With HSE06 hybrid DFT, we obtain for the Se_Te defect (site 1 of 2) in Sc5BiTe4 (scandium bismuth telluride) (C2/m, monoclinic) (1 in 12) a density of states within about 0.4 eV of the Fermi energy of 0.455 states/eV per atom. Calculations on Ti6Ga2C (titanium gallium carbide) (Fm-3m, cubic) with HSE06 hybrid DFT yield a density of states within about 0.4 eV of the Fermi energy of 0.661 states/eV per atom, a spin polarization P close to the Fermi level of -17.04 % and a largest single-site spin moment (m_max) of 0.304 μB. Calculations on α-tantalum with BEEF-vdW yield a density of states within about 0.4 eV of the Fermi energy of 1.349 states/eV per atom. With r2SCAN meta-GGA, we obtain for the In_Zn defect in Ca3ZnO (calcium zinc oxide) (R-3m, rhombohedral) (1 in 7) a density of states within about 0.4 eV of the Fermi energy of 0.532 states/eV per atom.